Computed values

1. VSi2 (Fddd): PBE (remark: without LO-TO splitting) highest zone-center phonon frequency 465 cm⁻¹
2. Mg2SbBr (#166): PET-OMat-S (machine-learned potential) (remark: without LO-TO splitting) highest zone-center phonon frequency 231 cm⁻¹